{"compound": "Ti4CuAl5", "space_group": "P3m1", "method": "DFT (PBEsol)", "density of states within about 0.4 eV of the Fermi level [states/eV per atom]": 0.767}
{"compound": "Ga2AgRh2", "space_group": "No. 127", "method": "r2SCAN meta-GGA", "density of states within about 0.4 eV of the Fermi level [states/eV per atom]": 0.366}